First-principles data

Q: What does PBE+D3(BJ) give for a sheet of Ge2P2Te (space group P-3m1) (1 layer)?
A: The density of states within about 0.2 eV of the Fermi level is 0.370 states/eV per atom.

Task: estimate the PBEsol result for NaLiCr2F8 (space group Immm, #71).
Answer: computed widest gap near the Fermi level 1.370 eV and computed gap between filled and empty levels 1.370 eV

Q: What does PBE+D3(BJ) give for a sheet of Mn2VSbTe5 (space group P3m1) (2 layers) (remark: doubtful)?
A: The work function is 4.98 eV.

Q: What does r2SCAN give for P substituting for Si (site 2 of 2) in 4H-SiC (space group P63mc) (under +1.2% of biaxial strain in the (0001) plane, 1 in 16) (remark: doubtful: it includes the strain energy of another functional's geometry)?
A: The substitution energy is 2.29 eV.

Q: What does PBE give for the SnGe2SeTe2(010) surface (space group P3m1, #156) (slab thickness = 8.5 Å)?
A: The surface energy is 0.22 J/m2.

Q: What does PBE give for a neutral arsenic antisite on the phosphorus site (AsP) in In4PAs3 (space group P3m1, #156) (simulation box of 32 atoms)?
A: The computed gap between filled and empty levels is 0.000 eV.

Q: What does PBEsol give for the (010) surface of PdNi2 (space group Immm) (7.0 Å film)?
A: The mean distance to the nearest neighbour is 2.468 Å, the distance between the film's outermost nuclei is 5.310 Å and the shortest distance between two atoms is 2.435 Å.

Task: estimate the HSE06@PBE result for Ga2Al2P3As (space group Amm2).
Answer: computed widest gap near the Fermi level 2.007 eV and computed gap between filled and empty levels 2.007 eV

Task: estimate the PBE result for a gold atom occupying a platinum lattice site (AuPt) in PtZn2 (space group Fm-3m, #225) (1 out of 8) (remark: doubtful).
Answer: substitution energy 0.59 eV

Task: estimate the r2SCAN result for the Hf2N2Se(10-11) surface (space group P-3m1, #164) (slab thickness = 11.2 Å).
Answer: surface energy 2.22 J/m2

Task: estimate the r2SCAN result for ScGa3C3 (space group P-6m2).
Answer: lattice constant a 3.440 Å, lattice constant c 9.523 Å, density 4.936 g/cm³, mean distance to the nearest neighbour 2.020 Å and shortest distance between two atoms 1.986 Å

Task: estimate the PET-OMAD-S (machine-learned potential) result for a neutral tellurium vacancy defect (VTe) (site 4 of 4) in Ge5STe4 (space group Cm, #8) (30-site supercell, all Δμ = 0 relative to the elemental phases).
Answer: formation energy 2.21 eV

Task: estimate the HSE06@PBE result for the chalcopyrite AgGaS2(110) surface (slab thickness = 4.1 Å).
Answer: ionization energy 7.12 eV

Task: estimate the PET-MAD-S 1.6 (machine-learned potential) result for the BiPd(11-20) surface (space group P6_3/mmc, #194) (slab thickness = 10.7 Å).
Answer: surface energy 0.79 J/m2

Task: estimate the r2SCAN result for an antimony atom occupying a sulfur lattice site (SbS) (next to 2 Cd and 2 Hg) in Cd3HgS2Se2 (space group Pmm2, #25) (1 out of 8).
Answer: substitution energy 2.02 eV

Q: What does PW91 give for the (10-10) surface of hcp Pd (space group P63/mmc) (9.4 Å film)?
A: The density of states within about 0.2 eV of the Fermi level is 1.657 states/eV per atom.